Simulation summary

formula; case; theory; C_Q(⁷³Ge) [MHz]; spin-up minus spin-down electron count in the atom's Voronoi cell [electrons]
rutile GeO2; germanium-site scandium, charge 0, spin 1/2, about Cs symmetry, nucleus: Ge with 6 O at 1.88 to 1.91 Å, 4.32 Å from the atom with the most spin, mean of 2 alike; PBEsol on HSE06 geometries; 15.6; -0.001